Simulation summary

Calculations on HfTiGe2O8 [#82] with hybrid DFT (HSE06) yield an energy at which optical absorption first reaches 10 per micrometre of 4.400 eV, a R at 589 nm of 13.67 %, a 589 nm refractive index of 2.173, an extinction coefficient at 589 nm of 0.000, a 193 nm refractive index of 2.589 and an extinction coefficient at 193 nm of 0.822. With MACE-MPA-0+D3(BJ) (machine-learned potential), we obtain for Ga6As5Sb [P3m1] (on the lattice of Al6As5Sb) a G_Hill of 33.14 GPa, a Hill-averaged Young's modulus of 85.93 GPa, a stiffness matrix element C11 of 120.4 GPa, a stiffness matrix element C12 of 47.01 GPa, a stiffness matrix element C13 of 41.19 GPa and a stiffness matrix element C33 of 133.7 GPa. Calculations on HfOs4Zn2Ge [#123] with MACE-MPA-0 (machine-learned potential) (remark: without LO-TO splitting) yield a highest optical phonon frequency at Γ of 232 1/cm. Calculations on Zr3Si5C8 [#156] with hybrid DFT (HSE06) (remark: doubtful: it includes the strain energy of another functional's geometry) yield a formation energy of -0.06 eV/atom. Calculations on Ga3SbN2As2 [#6] with rSCAN (remark: doubtful: it includes the strain energy of another functional's geometry) yield a formation energy of -0.13 eV/atom. With DFT (r2SCAN), we obtain for SrRh6Sn3As [#187] an atomic volume of 17.8 Å³ per atom. Calculations on Ni2AgCu2 [#107] with PET-OMat-S (machine-learned potential) yield a lowest zone-center optical phonon frequency (negative if imaginary) of 90.92 1/cm. With DFT (r2SCAN), we obtain for HfMn3Li8 [P3m1] (remark: not the ground state) an atomic volume of 16.9 Å³ per atom. With DFT (r2SCAN), we obtain for Sc4Fe [#87] (-1.5% [001] uniaxial strain) a theoretical energy gap of 0.00 eV. With MACE-MPA-0 (machine-learned potential), we obtain for TaPt2Ni [#59] (remark: without LO-TO splitting) a highest optical phonon frequency at Γ of 193 1/cm. Calculations on TaPtS2Se2 [#10] (at 4 GPa) with r²SCAN+D3(BJ) yield an atomic volume of 19.4 Å³ per atom. With SCAN, we obtain for ThSeF2 [#59] a mh* (harmonic average over directions) of 0.518 m_0.